Within DD-PBE0 on HSE06 geometries, the calcium-lithium pair (Ca_Al–Li_Al) in wurtzite aluminium nitride (P6₃mc, #186) (charge 0, spin 1/2, about C1 symmetry, nucleus: N with 1 N at 1.39 Å, 2 Al at 1.99 to 2.01 Å, 1 Li at 2.04 Å and 1 Ca at 2.48 Å, with the most spin) (remark: the sign means little, as η is near 1) is found to have a ¹⁴N nuclear quadrupole coupling constant of -3.89 MHz.

Within r2SCAN on HSE06 geometries, Mn on Ga's site next to a vacancy of Ga in wurtzite GaN (P63mc) (charge +2, spin 5/2, about Cs symmetry, nucleus: N with 3 Ga at 1.93 Å, 3.89 Å from the atom with the most spin, mean of 2 alike) (remark: a state with opposed spins is lower; the ground state is unsure) is found to have a ¹⁴N nuclear quadrupole coupling constant of 4.28 MHz and a spin density integrated over the atom's Voronoi cell of 0.857 electrons.